bare (110)-oriented molybdenum surface, surface Mo atom (bonded to 10 Mo, and to C and O of the adsorbate; 0.1 Å above the adsorbate-free surface's top heavy atom) beside intact adsorbed tBuCOOH, coverage 0.89 per nm² by r2SCAN+rVV10 → shortest Mo–Mo bond length 2.69 Å, Mo-Mo bond length (max) 3.22 Å, r(Mo_surf–C_ads) 2.17 Å, r(Mo_surf–O_ads) 2.32 Å